Calculated properties

Ta$_{3}$N$_{5}$ (amorphous), reaction Ta-N + HBr → Ta-Br + H-N of one molecule with one Ta-N bond, averaged over 3 representative bonds; rev-vdW-DF2 on r2SCAN+rVV10 geometries (remark: the same calculation in r2SCAN+rVV10 missed its lab check on reaction energies; a learned potential made the glass; the search is unsure in glasses with a metal; many such bonds gave no path; at some sites the attacked bond doesn't fully break; the energy may include a settling of the glass; at some sites the energy may include a settling of the glass); reaction energy (from the free gas and the empty glass, negative if favourable) 2.19 eV
Al(CH3)2Cp adsorbed on Al/Cu-terminated η2-CuAl(001) (axes b < c < a); rev-vdW-DF2 (remark: this method missed its lab check on binding energies); harmonic free energy of adsorption at 10 Pa (200 °C) -0.11 eV; harmonic free energy of adsorption at 10 Pa (300 °C) 0.18 eV; harmonic free energy of adsorption at 10 Pa (400 °C) 0.47 eV
amorphous indium gallium zinc oxide with an atomic ratio of In:Ga:Zn = 1:2:1, O atom (bonded to 1 In, 1 Ga and 1 Zn; 3.72 Å from the defect) at interstitial H (charge -1; as H on metal; nearest metals Ga at 1.7 Å, In at 2.1 Å, Zn at 3.5 Å, Ga at 3.6 Å and Ga at 3.8 Å); r2SCAN (remark: not checked against measurements; a learned potential made the glass; usually not the lowest form at this charge; includes a lasting rearrangement of the glass; without the cell's charged background, about 0.2 eV higher per unit of positive charge; with the core hole its sign may differ); initial-state O 1s binding-energy shift (relative to its element's mean in the defect-free film) -0.07 eV; initial-state O 1s binding-energy shift (relative to the same atom without the defect) -0.18 eV
Ge(111) with 1 ML on-top H (one per top Ge) and 14.4 O/nm² adsorbed, removal of one surface atom as GeO(g), surface unit cell of 1.25 nm²; RPBE//r2SCAN+rVV10 (remark: not checked against measurements; a rebuilt layer, which a real surface needn't reach; an upper bound); removal energy (at the easiest site found, with any ligands taken from the surface) 1.72 eV
the gas-phase reaction [Be(OMe)2]2 → 2 Be(OMe)2; ωB97M-V//PBE0-D3(BJ) (remark: not checked against measurements); Gibbs energy of reaction at 700 K and 1 bar 74 kJ/mol
acetic acid adsorbed on GaN(10-10), with one NH2 on each top Ga and one H on each top N, associative (non-dissociative) adsorption at 1.01 nm⁻²; HSE06-D3//r2SCAN+rVV10 (remark: not checked against measurements; at best metastable, as a reacted form is lower in r2SCAN+rVV10); adsorption energy (negative if bound) -0.79 eV
Ni at a Σ = 13 (431)[-111] symmetric tilt GB in body-centred cubic Mo, one solute per 1.01 nm² of boundary area; RPBE (remark: the same calculation in r2SCAN missed its lab check); segregation energy from a substitutional site in bulk Mo (negative if bound) (most stable site) -0.90 eV
cubic TiN (titanium nitride) (Fm-3m), [11-2]-oriented open step on the titanium-terminated (111) face, (7 11 9) vicinal, unreconstructed one-layer step, 13.4 Å wide terraces, next-to-lowest PBEsol energy edge termination at midpoint chemical potentials, least-coordinated Ti having 2 neighbours, no excess of either element; PBEsol (remark: the same calculation in r2SCAN+rVV10 missed its lab check; the unreconstructed terrace may be unstable against steps); step formation energy per period 679 meV; step formation energy per length 131.6 meV/Å